{"compound": "NaScTe2", "space_group": "R-3m, no. 166", "method": "r2SCAN", "structural energy difference, chalcopyrite-type minus given structure [meV atom⁻¹]": 212}
{"compound": "Mn5Co6Ga", "space_group": "P-3m1, no. 164", "method": "r2SCAN", "volume [Å3/atom]": 11.6}
{"compound": "Sb(SH)S", "space_group": "Pnma, no. 62", "system": "compare: mixture", "method": "RPBE", "volume calculated with the RPBE functional [Å3/atom]": 30.03, "ΔE_f (RPBE) [eV/atom]": -0.198}
{"compound": "RaF2", "space_group": "Fm-3m", "method": "r2SCAN", "magnetization M [μB per atom]": 0.00}
{"compound": "K2AgF4", "space_group": "Cmce", "method": "r2SCAN", "E_form [eV/atom]": -2.30}
{"compound": "K2Ag2HfTe4", "space_group": "C222, no. 21", "method": "r2SCAN+rVV10", "E_form [eV/atom]": -0.83}
{"compound": "V5P2N", "space_group": "Pbam, no. 55", "method": "LDA", "E_form [eV/atom]": -1.08}
{"compound": "half-Heusler ScPdSb", "method": "r2SCAN+rVV10", "volume [Å3/atom]": 21.0}
{"compound": "Zn2Sn2As3P", "space_group": "C2", "method": "r2SCAN", "ρ [g cm⁻³]": 5.27, "E_compound − E_competing phases [meV atom⁻¹]": 2, "cohesive energy of the solid [eV/atom]": 2.94}
{"compound": "lead sesquioxide", "space_group": "P21/c, no. 14", "method": "evGW0 from r2SCAN", "lowest direct quasiparticle bandgap at the evGW₀ level [eV]": 2.39}
{"compound": "TiSn4O10", "space_group": "P-1, no. 2", "method": "r2SCAN", "bulk elastic modulus [GPa]": 212}
{"compound": "Mg4ZnO5", "space_group": "I4/m", "method": "r2SCAN", "bulk elastic modulus [GPa]": 172}